Calculations on GaAl3N4 (Pm) (-2% biaxial strain in the (010) plane) with LDA yield a harmonic average of the effective mass of holes over crystal directions of 0.645 mₑ. Calculations on Se3As2S11 (P-1) (uniaxial strain ∥ [001]: +1.6%, transverse dimensions constant) with PBE+D3(BJ) (remark: doubtful) yield a harmonic average of the effective mass of holes over crystal directions of 1.795 mₑ. With PBE, we obtain for zirconium oxysulfide (P213) a harmonic average of the effective mass of holes over crystal directions of 0.643 mₑ. Calculations on rock-salt AgBr (Fm-3m) with GLLB-SC yield a harmonic average of the effective mass of holes over crystal directions of 0.606 mₑ. In experiments on AgBr (Fm-3m), the hole mass is 0.79 m_e (single crystal, polaron mass; one of two values from band anisotropy, cyclotron resonance).